Simulation summary

1. Cs adatom on free-standing monolayer 2H-MoS₂: dielectric-dependent range-separated hybrid r2SCAN (remark: a further charge may be stable) equilibrium charge state at midgap 1 e, highest stable charge state 1 e, most negative stable charge state 0.00 e
2. Zr on Se's site in free-standing monolayer 2H-WSe2: dielectric-dependent range-separated hybrid r2SCAN (remark: a charge is only barely stable) equilibrium charge state at midgap 0.00 e, highest stable charge state 1 e, most negative stable charge state -1 e
3. Zn on S's site in free-standing monolayer 2H-WS2: hybrid DFT (HSE06) equilibrium charge state at midgap 0.00 e, highest stable charge state 1 e, most negative stable charge state -1 e
4. Cd on B's site beside a vacancy of N in free-standing monolayer h-BN: dielectric-dependent range-separated hybrid r2SCAN equilibrium charge state at midgap 0.00 e, highest stable charge state 1 e, most negative stable charge state -1 e